Computed values

| crystal | space group | case | method | mean in-plane tensile surface stress [N/m] |
|---|---|---|---|---|
| YRhB4 | Pbam | (041) surface plane, 2 B termination above B | DFT-r2SCAN | 2.4 |
| DyScSb | P4/nmm | (101) surface plane, Sb termination above Sc | r2SCAN+rVV10 | 1.3 |
| Y2Mn2B2C | C2/m | (20-1) surface plane, B termination above Mn | DFT-r2SCAN | -0.4 |
| NiTi2S4 | C2/m | (100) surface plane, a half layer of Ni termination above 2 S | DFT-r2SCAN | -0.9 |
| W3Mo | P4/mmm | (110) surface plane, a half layer of WMo termination above 2 W | DFT-r2SCAN | 5.5 |
| Ta10W | C2/m | (40-3) surface, ending in Ta10W over Ta10W | DFT-r2SCAN | 2.9 |
| La3Ta2N5Se2 | I4/mmm | (103) surface plane, a half layer of La termination above Se | DFT-r2SCAN | 2.2 |
| wurtz-stannite Cu2HgSiSe4 | - | (230) surface plane, a half layer of Cu4Hg2Si2Se6 termination above Se | DFT-r2SCAN | 0.0 |
| LaNi2Si | R-3m | (10-11) surface plane, a half layer of Si termination above Ni | DFT-r2SCAN | 0.9 |
| Mg6Bi2PN | Fm-3m | (110) surface plane, 2 Mg termination above Mg2Bi2PN | DFT-r2SCAN | 0.4 |
| Mg6Ga2N | Fm-3m | (110) surface plane, a half layer of Mg termination above Mg2Ga2N | DFT-r2SCAN | 0.6 |
| HfAu | P4/nmm | (100) surface, ending in half a plane of HfAu over HfAu | DFT-r2SCAN | 2.1 |
| La4PSe3 | Cmmm | (201) surface plane, La termination above La2PSe3 | r2SCAN+rVV10 | 1.1 |
| Ti5O2 | C2/c | (331) surface plane, Ti5O2 termination above Ti5O2 | DFT-r2SCAN | 1.4 |
| spinel Ni3S4 | - | (110) surface plane, a half layer of S termination above a half layer of Ni, a half layer of S and Ni2S2 | DFT-r2SCAN | 0.4 |
| Tl2PdSe2 | Pbam | (110) surface plane, Tl termination above Se | r2SCAN+rVV10 | 0.6 |
| SrMg2Sb2 | P-3m1 | (0001) surface plane, Mg termination above Sb | r2SCAN+rVV10 | 0.3 |
| Ba2LaGeSe5 | Cmc2_1 | (100) surface plane, Ba2LaGeSe5 termination above Ba2LaGeSe5 | r2SCAN+rVV10 | 0.3 |
| YbB6 | Pm-3m | (100) surface, ending in half a plane of Yb over B | DFT-r2SCAN | -0.3 |
| YCuS2 | Pnma | (100) surface plane, CuS termination above Y | DFT-r2SCAN | -0.1 |
| Mg7In | I4/mmm | (114) surface plane, Mg7In termination above Mg7In | DFT-r2SCAN | 1.2 |
| hexagonal WC | - | (0001) surface plane, a half layer of C termination above W | DFT-r2SCAN | 1.3 |
| YRh4ZnIn2 | P4/mmm | (001) surface plane, a half layer of ZnIn termination above 2 Rh | DFT-r2SCAN | 1.3 |
| V2Pd3 | I4/mmm | (103) surface plane, a half layer of Pd termination above V, Pd and Pd | DFT-r2SCAN | 1.2 |